Calculated properties

Crystal	Case	Theory	Remark	Result
zinc-blende gallium phosphide	point defect Au_{Ga}, charge +1, spin 3/2, about Td symmetry, nucleus: Ga with 4 P at 2.36 Å, 9.44 Å from the atom with the most spin, mean of 4 alike	PBEsol on HSE06 geometries	the ground state is unsure; a mean over unlike nuclei or directions; not a gapped ground state in this method; the isotropic part lacks core polarization	isotropic hyperfine parameter a(⁶⁹Ga) -1.05 MHz; anisotropic part (A∥ − a_iso)/2 of the ⁶⁹Ga hyperfine interaction 0.04 MHz
ZB gallium arsenide	Cu_{Ga}–Sn_{Ga} center, charge -1, atom: Cu with 4 As at 2.35 Å, part of the defect	r²SCAN	-	ground-state Bader charge of Cu 0.18 e